{"compound": "NaEuAlH6", "space_group": "F-43m", "method": "r2SCAN", "net spin moment [Bohr magnetons per atom]": 0.8}
{"compound": "C2H8Li2N10O3", "space_group": "P-1", "method": "r2SCAN+rVV10", "per-atom electron population of the occupied C(2p) states": 2.1, "occupied C 2p band centre relative to the VBM [eV]": -6.42, "per-atom electron population of the occupied O(2p) states": 5.1, "occupied O 2p band centre relative to the VBM [eV]": -4.43, "per-atom electron population of the occupied N(2p) states": 3.4, "occupied N 2p band centre relative to the VBM [eV]": -4.54}
{"compound": "Sr2CoGaO5", "space_group": "Cmc2_1", "method": "r2SCAN+U", "hull distance [meV per atom]": 70, "volumetric mass density [g cm⁻³]": 5.45}
{"compound": "EuMnBi2", "space_group": "I4/mmm", "method": "r2SCAN+rVV10", "centre of gravity of the occupied Bi 6s states with respect to the Fermi energy [eV]": -11.02, "per-atom electron population of the occupied Bi(6p) states": 3.6, "centre of gravity of the occupied Bi 6p states with respect to the Fermi energy [eV]": -2.59}
{"compound": "TiTa4Fe5", "space_group": "P4/mmm", "method": "r2SCAN", "σ_abs/V for a small spherical nanoparticle in water at λ = 400–700 nm [μm²/μm³]": 10, "σ_abs/V for a small spherical nanoparticle in water at λ = 700–1350 nm [μm²/μm³]": 4.8}
{"compound": "FePdAs", "space_group": "P2_1/m", "method": "r2SCAN", "largest spin magnetic moment in an atom-centered sphere [μB]": 2.63}
{"compound": "YFe6Sn6", "space_group": "P6/mmm", "method": "r2SCAN", "σ_abs/V for a small spherical nanoparticle in water at λ = 400–700 nm [μm²/μm³]": 11, "σ_abs/V for a small spherical nanoparticle in water at λ = 700–1350 nm [μm²/μm³]": 4.3}
{"compound": "Ni5Zn2Ge", "space_group": "I4/mmm", "method": "r2SCAN", "worst-axis ρ0λ [×10⁻¹⁶ Ω m²]": 11.8}